Rh3PtAl4 (P4/mmm), neutral Rh-on-Al antisite (next to 8 Rh), 32-atom cell, from the pure elements | PET-OMAD-S (machine-learned potential) (remark: doubtful: it relaxed to a cell whose proportions differ from the given one's by over 8%) | formation energy E_f: 2.51 eV
hafnium niobium titanium oxide HfNbTi₂O₈ (C222, orthorhombic), neutral V_{O} center (next to 1 Hf, 1 Nb and 1 Ti), vs. pure elements, 36 atoms/cell | DFT-PBEsol (remark: doubtful) | formation energy E_f: 5.71 eV
ordered Si₀.₅Ge₀.₃₇₅Sn₀.₁₂₅ (Cmm2, orthorhombic), neutral V_{Sn} center, vs. pure elements, 32 atoms/cell | BEEF-vdW (remark: doubtful: it includes the strain energy of another functional's geometry) | formation energy E_f: 2.09 eV
Hf3TiN4 (P4/mmm), neutral Ti-on-Hf antisite (site 2 of 2), 32-atom cell, from the pure elements | DFT-PBEsol | formation energy E_f: 0.06 eV